First-principles data

r2SCAN+rVV10 run on TaN(10-10) (P-6m2) on top of Ag(100) finished: work of separation = 1.74 J/m², shortest distance across = 2.29 Å, contact potential = 1.19 eV
r2SCAN+rVV10 run on P63/mmc V2AlC(0001) on P-31c Ti3O(0001) finished: work of separation = 4.97 J/m², shortest distance across = 2.74 Å, contact potential = 0.135 eV
r2SCAN+rVV10 run on monoclinic HfO2(10-1) on top of La2SiO5(100), fit 2 finished: work of separation = 1.58 J/m², shortest distance across = 1.67 Å, interface dipole = 1.28 eV
r2SCAN+rVV10 run on Y2C(10-14) on top of NiGe(001) finished: work of separation = 2.95 J/m², shortest distance across = 1.91 Å, contact potential = -1.68 eV
r2SCAN+rVV10 run on hexagonal Co(0001) on top of CuAl2(110) finished: work of separation = 3.66 J/m², shortest distance across = 2.43 Å, contact potential = 0.686 eV
r2SCAN+rVV10 run on BaS(100) on top of InSb(110), fit 2 finished: work of separation = 0.401 J/m², shortest distance across = 2.66 Å, interface dipole = -1.50 eV
r2SCAN+rVV10 run on V(110) on LaScO3(100) (orthorhombic perovskite structure) (remark: this method failed a lab check: a work of adhesion's change between two substrates) finished: work of separation = 2.46 J/m², work of adhesion (at most twice the metal's surface energy) = 2.46 J/m², contact angle = 99.0 degrees
r2SCAN+rVV10 run on CdF2(110) on top of tetragonal PbTiO3(100) finished: work of separation = 1.49 J/m², shortest distance across = 2.05 Å, interface dipole = -0.271 eV
r2SCAN+rVV10 run on MgF2(100) on top of Sc2Se3(001) finished: work of separation = 0.687 J/m², shortest distance across = 1.99 Å, interface dipole = -0.664 eV
r2SCAN+rVV10 run on La2O2S(0001) on top of Au2O3(010) finished: work of separation = 1.69 J/m², shortest distance across = 2.01 Å, interface dipole = -1.57 eV
r2SCAN+rVV10 run on Fm-3m CaO(100) on Pnma Ca2GeO4(100) finished: work of separation = 0.959 J/m², shortest distance across = 2.20 Å, interface dipole = 0.777 eV
r2SCAN+rVV10 run on ScS(100) on top of Ta2Se3(10-1) finished: work of separation = 0.684 J/m², shortest distance across = 2.61 Å, contact potential = -1.75 eV
r2SCAN+rVV10 run on NaCl(100) on top of LiBr(100) finished: work of separation = 0.484 J/m², shortest distance across = 2.64 Å, interface dipole = -1.30 eV
r2SCAN+rVV10 run on Cu(111) on top of CeO2(111) (remark: this method failed a lab check: work of separation) finished: work of separation = 1.26 J/m²
r2SCAN+rVV10 run on cubic CdS(110) on top of TiNiSn(110) finished: work of separation = 2.12 J/m², shortest distance across = 2.23 Å, interface dipole = 0.309 eV
r2SCAN+rVV10 run on NbIr3(111) on top of Zn2PN3(100) (remark: this method failed a lab check: work of separation) finished: work of separation = 2.22 J/m²
r2SCAN+rVV10 run on CaZrO3(001) on top of GdScO3(001) finished: work of separation = 3.25 J/m², shortest distance across = 2.08 Å
r2SCAN+rVV10 run on Fm-3m Li2O(111) on F-43m CuI(111)A finished: work of separation = 0.417 J/m², shortest distance across = 1.94 Å, interface dipole = -1.33 eV
r2SCAN+rVV10 run on cubic NbN(100) on top of VN(100), fit 2 finished: work of separation = 1.53 J/m², shortest distance across = 2.12 Å, contact potential = -0.492 eV
r2SCAN+rVV10 run on NaCl(100) on top of tetragonal HfO2(001) finished: work of separation = 0.302 J/m², shortest distance across = 2.61 Å, interface dipole = -0.545 eV
r2SCAN+rVV10 run on SnF4(001) on top of Ba2CaWO6(001) finished: work of separation = 0.477 J/m², shortest distance across = 2.74 Å, interface dipole = 3.01 eV
r2SCAN+rVV10 run on SrF2(111) on top of BaMg2Sb2(0001) finished: work of separation = 0.659 J/m², shortest distance across = 1.97 Å, interface dipole = -0.722 eV
r2SCAN+rVV10 run on hexagonal MoS2(0001) on top of Ba2ZrS4(110) finished: work of separation = 0.219 J/m², shortest distance across = 3.01 Å, interface dipole = 0.182 eV
r2SCAN+rVV10 run on Cmcm Hf3AlN(010) on Fm-3m KCl(100) (remark: this method failed a lab check: work of separation) finished: work of separation = 0.698 J/m²